First-principles data

compound; space group; case; functional; remark; result
monoclinic HfO2; P21/c; Lu on Hf's site next to S on O's site, charge 0, spin 1/2, on the O site with 3 Hf at a mean 2.08 Å, about C1 symmetry, nucleus: S with 2 O at 2.35 to 2.57 Å, 3 Hf at 2.44 to 2.76 Å and 1 Lu at 2.89 Å, part of the defect and with the most spin; PBEsol on HSE06 geometries; "this charge is never the stable one; the isotropic part lacks core polarization"; "isotropic hyperfine parameter a for ³³S 27.3 MHz; b(³³S) [A∥ = a + 2b] 53.7 MHz"
the reaction H2O* → OH* + H* on Rh(211) precovered with 2.8 CH2CHCH2 per nm²; -; 1.07 nm² cell; harmonic transition-state theory on RPBE//rev-vdW-DF2; any barrier to entering the layer is left out; log10(reaction probability per collision from the gas) at 300 °C, site blocking by the layer ignored -9.5
metathesis reaction AlH(CH3)Cl + AlH3 → AlH2Cl + AlH2(CH3) in the gas phase; -; -; ωB97M-V//ωB97X-D3(BJ); not checked against measurements; "enthalpy change from reactants to products at 298 K 5.2 kJ/mol; ΔrG(100 °C, 1 bar) 2.2 kJ/mol; ΔrG(200 °C, 1 bar) 1.3 kJ/mol; ΔrG(300 °C, 1 bar) 0.5 kJ/mol; ΔrG(400 °C, 1 bar) -0.4 kJ/mol"
bare monoclinic ZrO2(001); -; etch step CCl4(g) → CCl3 (near the surface, with no covalent bond to it) + Cl (on 2 Zr), where the CCl3 is held as a cation (CCl4 breaking its C-Cl bond), 1.07 nm² cell; r2SCAN+rVV10; "the saddle may be that of another motion; the surface is metastable, as it has a lower form"; "QTAIM charge of the reacting Zr atom in the transition state 2.63 e; QTAIM charge of the reacting O atom in the transition state -1.25 e; QTAIM charge of the reacting C atom in the transition state 0.48 e; QTAIM charge of the reacting Cl atom in the transition state -0.66 e"
H2(ads) → 2 H(ads) on the Mo(110) surface with a preadsorbed PhEt coverage of 2.3 nm⁻²; -; 1.75 nm² cell, PhEt: ethylbenzene; r2SCAN+rVV10//rev-vdW-DF2; "the same calculation in rev-vdW-DF2 missed its lab check on clean surfaces' barriers; any barrier to entering the layer is left out"; TS energy vs. gas-phase reactant -0.42 eV
single Ru adatom at an A step (with a square microfacet), with Ni in every third site of its edge, of Ru(0001); -; -; GGA-PBEsol; "functionals disagree on its spin; the added element's arrangement is assumed"; total-energy difference, adatom at the base of the step minus adatom on the terrace -1.084 eV
homogeneous gas-phase protolytic reaction between SiH2I2 and PH3 producing PH2SiH2I and HI; -; -; transition-state theory with Eckart tunneling on PW6B95-D3(BJ)//ωB97X-D3(BJ); the same calculation in ωB97M-V missed its lab check on rates; "decadic logarithm of the reaction rate constant in cm³ per molecule per second at 100 °C in the high-pressure limit -27.4; decadic logarithm of the reaction rate constant in cm³ per molecule per second at 200 °C in the high-pressure limit -24.4; decadic logarithm of the reaction rate constant in cm³ per molecule per second at 300 °C in the high-pressure limit -22.4; decadic logarithm of the reaction rate constant in cm³ per molecule per second at 400 °C in the high-pressure limit -21.0"
amorphous SiO2 with 4.1 OH/nm²; -; "band of the C-C stretch of CH bonded to two C and Ru (the higher in wavenumber of 2 such; 2 modes per cell) at the reacting site before the step O-H* + O-Ru(C5H5)* → (O)2Ru* + CpH (earlier: RuCp2 binds at O-H and loses Cp as CpH), 1.5 nm² surface cell"; rev-vdW-DF2; one small patch, and a learned potential made the glass; mean length of the bonds involved in the stretch 1.441 Å
Ga2O3 in the amorphous state; -; "Ga atom (neighbours O at 1.82, 1.85, 1.96 and 1.97 Å; nearest metal Ga at 3.14 Å; 3.32 Å from the defect) at an O vacancy (charge +2; the missing O was bonded to 3 Ga; nearest metals Ga at 1.6 Å, Ga at 2.5 Å, Ga at 2.7 Å, Ga at 3.2 Å and Ga at 3.3 Å)"; LAK ΔSCF on r2SCAN geometries; "not checked against measurements; a learned potential made the glass; without the cell's charged background, about 0.2 eV higher per unit of positive charge"; Ga 2p BE shift vs. mean Ga BE of the defect-free film 0.61 eV
amorphous InGaZnO4 with 6.9 OH groups/nm²; -; "O atom (in ClHInO; bonded to H and In, and to Ga of the surface; donating an H bond to O) of the adsorbed product of the step O-InCl2* + H2O → O-InCl(OH)* + HCl (earlier: InCl3 monomer binds at O-H and loses Cl as HCl), surface concentration Γ = 0.86 nm⁻²"; r2SCAN+rVV10; "one small patch, and a learned potential made the glass; the surface is metastable, as it has a lower form; the product may have lower forms"; "internuclear distance of the oxygen-hydrogen bond 0.98 Å; internuclear distance of the oxygen-indium bond 2.11 Å; r(O_ads–Ga_surf) 2.04 Å; H-to-acceptor separation in the H bond donated to oxygen 1.84 Å; Δz above the uppermost heavy atom of the adsorbate-free surface -0.4 Å"
aqueous [Ce(C9H6NO)(H2O)6]²⁺; -; "square antiprismatic, doublet, ligand bound by 1 phenolic O and 1 ring N; ligand, in any protonation state: 8-hydroxyquinolinate"; B3LYP-D4/C-PCM with no outer waters; -; highest normal-mode frequency (harmonic) 3841 cm-1
β-phase Si3N4(0001) with surface group densities of 6.0 nm⁻² (NH2) and 6.0 nm⁻² (NH); -; "reaction N-H* + Cu(dmap)2 → N-Cu(dmap)* + Hdmap (first ligand exchange; dmap = 1-dimethylamino-2-propoxo), 1.50 nm² supercell"; r2SCAN+rVV10; -; "zero-point vibrational energy (ZPVE) correction to the barrier height, measured from the adsorbed state -0.12 eV; ZPE correction to the apparent activation barrier, measured from the separated reactants -0.11 eV; ZPE(adsorbed state before reaction) − ZPE(separated reactants) 0.01 eV; zero-point vibrational contribution to the energy of reaction, from isolated reactants to isolated products 0.02 eV"